Computed values

clean Si(001)-(2×1) surface, ε$_{xx}$ = ε$_{yy}$ = +3.0%, neutral Te atom on Si's site, surface supercell of 2.51 nm² by r2SCAN+rVV10 (remark: includes a rearrangement of the surface) → mean bond distance from Te in the top atomic layer to neighbouring host atoms 2.68 angstrom, average Te–host bond length for Te in the second atomic layer 2.69 angstrom, mean tellurium–host bond length in the fourth atomic layer under a dimer row 2.84 angstrom